DFT results

- NaTaW2N4 (P6_3/mmc, hexagonal): DFT-r2SCAN shear modulus G 161 GPa, elastic modulus (E) 397 GPa
- NaAlS2 (R-3m): DFT-r2SCAN shear modulus G 44 GPa, elastic modulus (E) 108 GPa
- CuGeAsTe (R3m, rhombohedral): r2SCAN+rVV10 shear modulus G 21 GPa, elastic modulus (E) 57 GPa
- K2Zn21Se22 (P-4m2, tetragonal): r2SCAN+rVV10 shear modulus G 28 GPa, elastic modulus (E) 72 GPa
- FeOs (Pm-3m, cubic): DFT-r2SCAN shear modulus G 134 GPa, elastic modulus (E) 346 GPa
- CuZn7Co15ThS32 (R3m, rhombohedral): DFT-r2SCAN shear modulus G 56 GPa, elastic modulus (E) 145 GPa
- Hf2Zr3Nb3N8 (Im-3m): DFT-r2SCAN shear modulus G 146 GPa, elastic modulus (E) 376 GPa
- TaWC2 (P6_3/mmc, hexagonal): DFT-r2SCAN shear modulus G 171 GPa, elastic modulus (E) 444 GPa
- γ-CuI (F-43m): DFT-r2SCAN shear modulus G 16 GPa, elastic modulus (E) 42 GPa
- Sc6AgPb (P-6m2, hexagonal): DFT-r2SCAN shear modulus G 36 GPa, elastic modulus (E) 91 GPa
- CdInAlGeN4 (Pc, monoclinic): r2SCAN+rVV10 shear modulus G 82 GPa, elastic modulus (E) 212 GPa
- Hf2AsTe (P6_3/mmc, hexagonal): DFT-r2SCAN shear modulus G 48 GPa, elastic modulus (E) 126 GPa
- Y5Sn4 (Pnma): DFT-PBEsol shear modulus G 29 GPa, elastic modulus (E) 75 GPa
- LaBN2 (R-3c, rhombohedral): r2SCAN+rVV10 shear modulus G 56 GPa, elastic modulus (E) 148 GPa
- CsScPt3 (P-3m1, trigonal): r2SCAN+rVV10 shear modulus G 14 GPa, elastic modulus (E) 36 GPa
- KScZr2O2N2 (R3m, rhombohedral): DFT-r2SCAN shear modulus G 93 GPa, elastic modulus (E) 232 GPa